ThP₂C in R3̄m, no. 166; MACE-MPA-0 (machine-learned potential); frequency of the lowest Γ-point optical mode (negative values denote imaginary frequencies): -314.9 cm⁻¹
SrNb2O6 in P4/mmm, +2.25% biaxial strain in the (001) plane, other dimensions held; GGA-PBEsol; frequency of the lowest Γ-point optical mode (negative values denote imaginary frequencies): -227.4 cm⁻¹; orientationally averaged electronic relative permittivity ε_r,∞: 6.269; zero-frequency electronic refractive index (directional average): 2.504; extraordinary minus ordinary refractive index: -0.022
SnSi₂O₆ in C2, no. 5; SevenNet-l3i5 (machine-learned potential); heat of formation: -2.3 eV atom⁻¹
PdNiGe₂ in Pmn2₁, no. 31, +2% strain applied along the [001] axis; GGA-PBEsol; longest Pd bond length in the first coordination shell: 2.899 Å; average lateral strain: -0.700 %
Fe₃Ni₂ in C2/m, no. 12, (100) in-plane biaxial strain of -2.4%; GGA-PBEsol (remark: doubtful); electron spin polarization in an energy window around E_F: -32.09 %; energy difference ΔE with respect to the unstrained lattice: 8.306 meV per atom
germanium diselenide in Fdd2, no. 43, (001) in-plane biaxial strain of +1.5%; GGA-PBE; longest Ge bond length in the first coordination shell: 2.413 Å
TaRuO4 in Pmn21; r²SCAN; electronic DOS in a window of about ±0.4 eV centered on the Fermi energy: 0.357 states/eV per atom
HfWCN in P3m1, no. 156; GGA-PBEsol; electronic DOS in a window of about ±0.2 eV centered on the Fermi energy: 0.364 states/eV per atom; Fermi velocity averaged over the Fermi surface: 3.669 10⁵ m/s
wurtzite ZnO in P63mc; GGA-PBEsol; bulk modulus K: 146 GPa [lab value: bulk modulus 143 GPa (hexagonal, 293 K, polycrystal average from single-crystal data)]
WGeSiO₆ in P2, no. 3, (001) in-plane biaxial strain of +1%; GGA-PBE; calculated electronic band gap: 0.6 eV
Zr₂NiZnAl₂ in C2/m, no. 12, (001) in-plane biaxial strain of -3%; GGA-PBEsol; longest Zr bond length in the first coordination shell: 3.436 Å; lattice strain perpendicular to the (001) planes: 2.712 %
rock-salt tin arsenide; AM05; heat of formation: -0.1 eV atom⁻¹
WMo in Cmme, -1% biaxial strain in the (010) plane; EAM (force field); mean atomic volume: 16 Å³ per atom
cubic perovskite cesium lead tribromide; GGA-PBEsol; unit-cell parameter a: 5.882 Å; density ρ: 4.732 g/cm^3; avg. NN distance r_NN: 3.184 Å; shortest Br nearest-neighbour distance: 2.941 Å; longest Br bond length in the first coordination shell: 2.941 Å [lab value: a = 5.874 Å (perovskite, high-temperature form); CsPbBr3 (orthorhombic, Pnma): density 4.87 g/cm³ (300 K)]
C₇Sn in Cm, no. 8; MACE-MPA-0 (machine-learned potential) (remark: without LO-TO splitting); highest phonon wavenumber at q = 0 (without LO–TO splitting): 1272 cm⁻¹
WAs2 in I4/mmm, on the lattice of WSi2; GGA-PBE; electronic DOS in a window of about ±0.2 eV centered on the Fermi energy: 0.533 states/eV per atom; Fermi velocity averaged over the Fermi surface: 7.353 10⁵ m/s
InGaSeTe in P6̄m2, no. 187; MACE-MPA-0+D3(BJ) (machine-learned potential); mean atomic volume: 30 Å³ per atom
Pb3Cd3STe5 in Pmmm; r²SCAN (remark: doubtful: it includes the strain energy of another functional's geometry); heat of formation: -0.4 eV atom⁻¹
Cd₃Zn₂Se₅ in R3m, no. 160, (112̄0) in-plane biaxial strain of +1%; r²SCAN; hole eff. mass (directional harmonic avg.): 0.288 m₀; energy difference ΔE with respect to the unstrained lattice: 1.332 meV per atom; mean in-plane normal stress in the tension-positive convention: 0.932 GPa
γ-copper iodide, (111) in-plane biaxial strain of +2%; RPBE+U; effective mass of electrons: 0.20 m₀ [lab value: unstrained CuI (F-43m): electron mass 0.33 m_e (weighted average over directions)]
TaNbN₂ in P6̄, no. 174, (0001) in-plane biaxial strain of -1.6%; GGA-PBEsol; electronic DOS in a window of about ±0.4 eV centered on the Fermi energy: 0.126 states/eV per atom; energy difference ΔE with respect to the unstrained lattice: 12.29 meV per atom; mean in-plane normal stress in the tension-positive convention: -10.85 GPa
SnSSe, nanosheet; GGA-PBEsol; unit-cell parameter a: 3.727 Å; cell length b: 6.442 Å; avg. NN distance r_NN: 2.614 Å; thickness between the outermost atoms: 3.221 Å
NiCuIn₃ in P3m1, no. 156, -1.5% uniaxial deformation along [11̄00], cell otherwise fixed; LDA; electronic DOS in a window of about ±0.2 eV centered on the Fermi energy: 0.230 states/eV per atom
Cu2InGaO4 in P2/m, -1% uniaxial strain along [100]; PET-MAD-S 1.6 (machine-learned potential) (remark: without LO-TO splitting); highest phonon wavenumber at q = 0 (without LO–TO splitting): 688 cm⁻¹